When w-GaN:Sc with Sc at 25% of cation sites, located in every other (0001) cation plane (stress-free, Ga36Sc12N48 cell) is calculated with LDA, the lattice constant a is 3.234 Å and the lattice constant c is 5.176 Å.